| Crystal | Case | Method | Remark | Result |
|---|---|---|---|---|
| amorphous HfO2 with 6.7 OH/nm² | reaction O-H* + HfCl4 → O-HfCl3* + HCl at a full inhibitor layer of dichlorodimethylsilane (bound by SiMe2Cl2 + H* → SiC2H6Cl* + HCl; 3.3 per nm²), at a gas pressure of 10 Pa, in a 1.19 nm² simulation cell | transition-state theory on rev-vdW-DF2//r2SCAN+rVV10 | not checked against measurements; one patch of a glass that a learned potential made; with estimated vibrations | Arrhenius activation energy of the surface reaction starting from the adsorbed state at 250 °C 2.06 eV; log10 of the first-order rate constant for reaction of the adsorbed species, in s⁻¹, at 250 °C -6.7; log10 of the rate constant of the reverse reaction in s⁻¹ at 250 °C -0.9; Ea,des of the gaseous product at 250 °C (Arrhenius) 0.15 eV; log10 of the first-order rate constant for desorption of the gaseous product in s⁻¹ at 250 °C 12.7; log10 γ (γ = reaction probability per collision) at 250 °C -19.7 |
| amorphous SiO2 with 4.1 OH/nm² | reaction O-H* + Y(MeCp)3 → O-Y(MeCp)2* + MeCpH (Y(MeCp)3 = tris(methylcyclopentadienyl)yttrium), slab cell with a surface area of 1.45 nm² | ωB97M-V//r2SCAN+rVV10 | r2SCAN+rVV10 missed its lab check on barriers; one patch of a glass that a learned potential made; the slab has a lower form | activation energy from the adsorbed state 0.81 eV; transition-state energy relative to the separated reactants -0.73 eV |
| bare CoSi2(111), ending in a Si-Co-Si trilayer | MoO2Cl2 adsorbed on a full inhibitor layer of aniline (bound by aniline → C6H6N* + H*; 3.6 per nm²), 1.10 nm² cell | r2SCAN+rVV10 | - | d_min(O_molecule–H_inhibitor) 2.45 Å; vertical position of the precursor's Mo atom relative to the topmost non-hydrogen atom of the unperturbed layer, positive above 1.2 Å; net Bader charge on the adsorbed molecule -0.24 e |
| bare tungsten(110) | reaction C8H20NSi* + H2O → SiMe2(nBu)(NMe2) + OH* at a full inhibitor layer of butyl(dimethylamino)dimethylsilane (bound by SiMe2(nBu)(NMe2) → SiC8H20N* + ½ H2; 2.0 per nm²), slab cell with a surface area of 1.48 nm² | optB88-vdW//r2SCAN+rVV10 | r2SCAN+rVV10 missed its lab check on layers' densities and losses | reaction energy from the separated reactants to the adsorbed products -1.00 eV; ΔE_rxn (separated reactants → separated products) 0.27 eV; E_des of the gaseous product 1.27 eV |
| clean TiN (100) facet | Mo(CO)6 adsorbed on a full inhibitor layer of methanethiol (bound by MeSH → CH3S* + ½ H2; 6.2 per nm²), at a gas pressure of 10 Pa, in a 1.78 nm² simulation cell | transition-state theory on r2SCAN+rVV10 | not checked against measurements; with estimated vibrations | base-10 logarithm of the equilibrium fractional coverage of the intact adsorbate at 250 °C, without reactions -9.3 |
| bare Mo(110) | reaction C8H17S* + H2 → OctSH + H* at a full inhibitor layer of 1-octanethiol (bound by OctSH → C8H17S* + ½ H2; 5.9 per nm²), 1.54 nm² cell | r2SCAN+rVV10 | this method missed its lab check on layers' densities and losses; a higher saddle may lie on the way | transition-state energy relative to the separated reactants 0.63 eV; largest barrier from a minimum on the path itself 1.81 eV |
| Si0.5Ge0.5(100)-2×1 surface with one hydrogen atom bonded to each end of every dimer | reaction Si-H* + Hf(NEtMe)4 → Si-Hf(NEtMe)3* + HNEtMe (Hf(NEtMe)4 = tetrakis(ethylmethylamido)hafnium), slab cell with a surface area of 1.22 nm² | rev-vdW-DF2//r2SCAN+rVV10 | r2SCAN+rVV10 missed its lab check on barriers; one random arrangement of the alloy | transition-state energy relative to the separated reactants -0.24 eV |
| bare ruthenium(0001) | reaction Hf(NMe2)4 → C8H23HfN4* + H* (by C-H scission; Hf(NMe2)4 = tetrakis(dimethylamido)hafnium) at a full inhibitor layer of 1-hexene (bound by BuCHCH2 → C6H11* + ½ H2; 4.4 per nm²), less one molecule per cell,, slab cell with a surface area of 1.57 nm² | optB88-vdW//r2SCAN+rVV10 | not checked against measurements | transition-state energy relative to the separated reactants 0.10 eV; activation energy from the adsorbed state 1.45 eV; ΔETS, inhibited minus uninhibited surface, each at its best site 2.82 eV; reaction energy from the separated reactants to the adsorbed products -0.49 eV |
| bare cobalt(0001) | dicarbonyl(cyclopentadienyl)(ethyl)ruthenium adsorbed, slab cell with a surface area of 0.84 nm² | transition-state theory on optB88-vdW//r2SCAN+rVV10 | not checked against measurements | Arrhenius activation energy of molecular desorption at 250 °C 1.90 eV; log10[k_des,mol (s⁻¹)] at 150 °C -3.2; log10[k_des,mol (s⁻¹)] at 250 °C 1.2; log10[k_des,mol (s⁻¹)] at 350 °C 4.1; log10[k_des,mol (s⁻¹)] at 450 °C 6.2 |
| bare Cu(111) | bis(ethylbenzene)molybdenum adsorbed, 1.48 nm² cell | optB88-vdW//r2SCAN+rVV10 | not checked against measurements; a structure isn't fully relaxed; crowded by its periodic images; the adsorbed molecule is an ion | energy of molecular adsorption, with negative values meaning bound -1.58 eV |
| H/Si(110) (1 H on each first-layer Si) | reaction Si-H* + Hf(MeCp)2Me(OMe) → Si-Me* + HfH(MeCp)2(OMe) (Hf(MeCp)2Me(OMe) = methoxo(methyl)bis(methylcyclopentadienyl)hafnium), at a gas pressure of 10 Pa, in a 1.25 nm² simulation cell | transition-state theory on ωB97M-V//r2SCAN+rVV10 | r2SCAN+rVV10 missed its lab check on sticking probabilities; with estimated vibrations | log10 of the first-order rate constant for reaction of the adsorbed species, in s⁻¹, at 250 °C -8.7 |
| amorphous Si3N4 with 4.3 NH2 and 4.3 NH per nm² | MoO2Cl2 adsorbed on a full inhibitor layer of octylphosphonic acid (bound by OctPO3H2 + NH2* → PC8H18O3* + NH3; 4.3 per nm²), less one molecule per cell,, 1.16 nm² cell, gas at 10 Pa | transition-state theory on r2SCAN+rVV10 | not checked against measurements; one patch of a glass that a learned potential made; the reference layer relaxed to a lower form; the slab has a lower form; with estimated vibrations | base-10 logarithm of the equilibrium fractional coverage of the intact adsorbate at 400 °C, without reactions -9.3 |
| amorphous MoO3 with 4.1 OH per nm² (a model of molybdenum's native oxide), carrying the product of O-H* + Ru(acac)3 → O-Ru(acac)2* + Hacac | reaction Ru(acac)2* + H2 → RuH(acac)* + Hacac, at a gas pressure of 10 Pa, in a 1.46 nm² simulation cell | transition-state theory on optB88-vdW//r2SCAN+rVV10 | not checked against measurements; one patch of a glass that a learned potential made; the precursor's own reaction is doubtful | Arrhenius activation energy of the surface reaction starting from the adsorbed state at 250 °C 1.45 eV; log10 of the first-order rate constant for reaction of the adsorbed species, in s⁻¹, at 250 °C -4.0; log10 of the rate constant of the reverse reaction in s⁻¹ at 250 °C 2.7; Ea,des of the gaseous product at 250 °C (Arrhenius) 1.94 eV; log10 of the first-order rate constant for desorption of the gaseous product in s⁻¹ at 250 °C 0.0; log10 γ (γ = reaction probability per collision) at 250 °C -18.6 |
| bare Mo(110) versus α-cristobalite SiO2(101) with 4.9 NH2 per nm² | initial uptake of MoOCl4 with no inhibitor, gas-phase precursor at a pressure of 10 Pa | transition-state theory on r2SCAN+rVV10 (no better than guessing on published processes) | this method missed its lab check on sticking probabilities; first steps on ideal surfaces, not a film's selectivity; the slab has a lower form; this approach missed its lab check on selectivity; uptake on Mo(110) may be too high | log10 of the uptake rate on Mo(110) over that on aminated cristobalite (250 °C) 1.4; log10 of the uptake rate on Mo(110) over that on aminated cristobalite (400 °C) 2.3; log10 of the uptake rate on Mo(110) over that on aminated cristobalite (550 °C) 2.8 |
| amorphous Al2O3 with 7.2 OH/nm² | reaction O-H* + GaCl3 → O-GaCl2* + HCl at a full inhibitor layer of aniline (bound by aniline + OH* → C6H6N* + H2O; 4.5 per nm²), less one molecule per cell,, slab cell with a surface area of 1.11 nm² | r2SCAN+rVV10 | one patch of a glass that a learned potential made; the slab has a lower form | atoms-in-molecules (AIM) charge of the reacting H atom at the transition state 0.47 e; atoms-in-molecules (AIM) charge of the reacting Ga atom at the transition state 1.79 e; atoms-in-molecules (AIM) charge of the reacting Cl atom at the transition state -0.56 e |
| hydroxylated monoclinic ZrO2(-111), with 4.5 bridging OH per nm², carrying the product of O-H* + Ru(EtCp)(dmpd) → O-Ru(EtCp)* + Hdmpd | reaction Ru(EtCp)* + H2 → RuH* + EtCpH, slab cell with a surface area of 1.33 nm² | optB88-vdW//r2SCAN+rVV10 | not checked against measurements; a barrierless path may exist; from a constrained structure, not a true saddle | transition-state energy relative to the separated reactants 0.26 eV |